Simulation summary

amorphous SiO2 with 4.1 Si-CH3 per nm², surface O atom (bonded to Si, and to Hf of the adsorbate; 0.7 Å below the adsorbate-free surface's top heavy atom) beside reacted HfI4 (split into HfI3 (on O) and I (on Si)), coverage 0.69 per nm² | r²SCAN+rVV10 (remark: one small patch, and a learned potential made the glass; other products may be lower) | bond length d(O-Si): 1.64 angstrom | O–Hf bond length to the adsorbate: 1.90 angstrom